Compound  Space group  System  Theory  Remark  Result
Pt(001)/P4mm-BaTiO3(001)/Pt(001) junction in short circuit  -  16 cation planes thick, ending in TiO2 below and BaO above, fcc Pt strained to fit the film, abrupt single-domain model, polarized toward the top interface  PBEsol on r²SCAN+rVV10 geometries  not checked against measurements  electric field across the film thickness (negative when opposing the polarisation) 1.7 MV/cm
Si3W5  I4/mcm, tetragonal  vacancy on the W sublattice (VW), Wyckoff site with 4 equivalent positions per conventional cell, point symmetry -42m  RPBE + dilute-defect thermodynamics with r²SCAN vibrations  the same calculation in r2SCAN missed its lab check on diffusion in compounds  log10 of the equilibrium defect concentration per lattice site at 400 °C in the stoichiometric crystal -3.6; log10 of the equilibrium defect site fraction (per lattice site) at 400 °C, 0.2 at.% Si excess -2.3; log10 of the equilibrium defect site fraction (per lattice site) at 400 °C, 0.2 at.% W excess -4.0
Al2Lu  Fd-3m, cubic  chemical (antisite) disorder, degree of long-range order η = 0.01, 1 for perfect order, 0 for a random alloy, no lattice vibrations, isotropic average  r²SCAN + Kubo-Greenwood on PBEsol geometries  not checked against measurements; the lattice partly rebuilt itself on relaxing; a cell changed shape, which a film might not allow  residual resistivity ρ_0 126 μΩ-cm
e + Os(OH)3 → OH + Os(OH)2+ + 2e (dissociative ionization, gas phase)  -  -  PBE0-D3(BJ)//ωB97X-D3(BJ)  not checked against measurements; includes a large, rough spin-orbit shift; a ground state's spin is unsure  reaction threshold energy from thermochemistry at 0 K 11.60 eV
Al7N8Sc  Cm, monoclinic  Mg substituting for Al (MgAl), ordered-alloy cell, site 2a, N coordination number 4, mean interatomic distance to these N atoms 1.91 Å  DD-RSH-CAM  -  nearest-neighbor Mg-N distance (charge state +1) 1.99 Å; distance of the Mg atom from the lattice site, charge +1 0.46 Å; nearest-neighbor Mg-N distance (charge state 0) 2.01 Å; distance of the Mg atom from the lattice site, charge 0 0.14 Å
O(2×2)/Ru(0001) surface with hcp-site O at 1/4 ML coverage  -  O atom (in CO; bonded to C) of reacted COS (split into CO (on Ru) and S (on Ru)), at a coverage of 0.99/nm²  r²SCAN ΔSCF on r²SCAN+rVV10 geometries  its lab check passed, but had no case like this; other products may be lower  O 1s core-electron binding energy (CEBE) from E_F on a scale anchored to one measured line 531.85 eV
elementary step CH3NH* + * → CH2NH* + H* on tetragonal WSi2(112) with Si termination  -  -  rev-vdW-DF2  -  transition-state C–H bond length for the bond being broken 1.80 Å; magnitude of the imaginary vibrational wavenumber at the saddle point, slab kept rigid 638 cm^-1; transition-state net Bader charge of the adsorbate -0.79 e; ZPE correction to E_a,fwd -0.14 eV
O_i in a-In-Ga-Zn-O (In:Ga:Zn = 3:2:1)  -  at a site where it rests at charge 0 as a peroxide ion, with O bonded to Ga at 1.89 Å, Ga at 2.06 Å, and O bonded to Ga at 2.08 Å, In at 2.15 Å, In at 2.34 Å  HISS  a learned potential made the glass; not checked against measurements, and a related check on crystals missed; a single hole may be bound too weakly; one site in one model  effective electron–electron correlation energy U -0.62 eV